First-principles data

* SnPd2P [Pnma]: PET-MAD-S 1.6 (machine-learned potential) lowest optical phonon at the zone centre (negative if imaginary) 41.97 cm⁻¹